DFT results

r²SCAN+rVV10 predicts that a short-circuited LaNiO3(001)/Hf0.5Zr0.5O2(001)/LaNiO3(001) capacitor with a polar Pca2_1 film and LaO-terminated electrodes (8 cation planes thick, ordered alloy, cubic perovskite LaNiO3 strained to fit the film, abrupt single-domain model, polarization counted from cubic fluorite) (remark: not checked against measurements; the electrode is strained by up to 6.2%; an electrode reconstructed) has a zero-field surface-normal polarization of the local structure at mid-thickness (cubic fluorite taken as P = 0) of 52.4 μC cm⁻², a D (mid-film) of 51.5 μC cm⁻² and an out-of-plane strain εzz in the middle of the film (vs. bulk at the same in-plane lattice constants) of 0.1 %. HISS gives an O vacancy with added 2 F near the interface of amorphous SiO2 on amorphous InGaZnO4 (model 2) (1.2 Å into the amorphous InGaZnO4 from interface 1) (remark: one site in one model; the defect moves or rebonds away from this site; a nearby site is lower; a lower structure may be missing; not checked against measurements) a total binding energy with respect to 2 isolated F atoms (positive = stable), Fermi level at the a-InGaZnO4 valence band edge of 2.72 eV and a −ΔE for the capture of 2 free F atoms, EF at midgap of a-InGaZnO4 of 6.28 eV.